Ga2AlPAs2 [P3m1], -1.5% (11-20) biaxial strain
functional: GW (G0W0@PBE)
calculated lowest direct band-gap energy E_dir: 1.680 eV